Simulation summary

NiAl [Pm-3m], free-standing 1.29 nm diameter [100] nanowire, 32 atoms per repeat, as Al16Ni16 / PBEsol on rescaled r²SCAN geometries (remark: this method missed its lab check on elements' work functions) / WF 4.44 eV
N/IrAl(110) adlayer system with atomic N on the mixed Al/Ir termination, surface cell area 1.02 nm² / rev-vdW-DF2 (remark: the surface itself rearranges) / work function at a coverage of 5.9 per nm² 4.70 eV / mean Bader partial charge summed over each adsorbate, at 5.9 adsorbates per square nanometer -1.69 e / work function at a coverage of 11.7 per nm² 4.45 eV / mean Bader partial charge summed over each adsorbate, at 11.7 adsorbates per square nanometer -1.66 e
an adlayer of atomic H on Cu(111), 0.9 nm² cell / rev-vdW-DF2 (remark: at best metastable in rev-vdW-DF2) / work function at a coverage of 20.0 per nm² 4.74 eV / mean Bader partial charge summed over each adsorbate, at 20.0 adsorbates per square nanometer -0.21 e / work function at a coverage of 22.2 per nm² 4.46 eV / mean Bader partial charge summed over each adsorbate, at 22.2 adsorbates per square nanometer -0.19 e
one Li atom on free-standing graphene with a divacancy rebuilt as three pentagons and three heptagons, where it lands, in a periodic sheet of 70 atoms / r²SCAN+rVV10 / work function on the side with the atom 4.12 eV
pseudomorphic Al/W(100), 1 ML / r²SCAN+rVV10 (remark: the slab's magnetism may be an artefact) / workfunction 3.37 eV / shortest interfacial bond length to substrate W 2.64 angstrom / Bader charge per atom in the first layer 1.06 e / absolute value of the Hirshfeld-projected spin moment per atom, top layer 0.00 Bohr magnetons
adsorbed CH on the N/Ti-terminated (100) surface of TiN, surface cell area 1.07 nm² / rev-vdW-DF2 / work function at a coverage of 7.5 per nm² 4.07 eV / mean Bader partial charge summed over each adsorbate, at 7.5 adsorbates per square nanometer -0.28 e / work function at a coverage of 9.3 per nm² 3.90 eV / mean Bader partial charge summed over each adsorbate, at 9.3 adsorbates per square nanometer -0.25 e / work function at a coverage of 11.2 per nm² 3.81 eV / mean Bader partial charge summed over each adsorbate, at 11.2 adsorbates per square nanometer -0.24 e
Mo (molybdenum) [Im-3m, #229], free-standing [110] nanowire (d = 1.71 nm), 65 atoms in one repeat length / r2SCAN meta-GGA (remark: this method missed its lab check on elements' work functions) / WF 4.07 eV
Al [Fm-3m], free-standing 1.15 nm thick (111) film, 5 atomic layers, with 7.3 Cl atoms/nm² adsorbed in an ordered layer on the top face / PBEsol on rescaled r²SCAN geometries (remark: this method missed its lab check on elements' work functions) / mean work function φ (upper and lower surfaces) 4.31 eV